| Compound | Case | Method | Remark | Smallest bonded Ga–O distance [Å] | d_max(Ga–O) [Å] |
|---|---|---|---|---|---|
| bare β-Ga2O3(010) | surface Ga atom (bonded to 5 O; 1.7 Å below the adsorbate-free surface's top heavy atom) beside intact adsorbed HfCl4, coverage 0.73 per nm² | r²SCAN+rVV10 | the surface is metastable, as it has a lower form; at best metastable, as a reacted form is lower; a bond of the surface opens | 1.85 | 2.04 |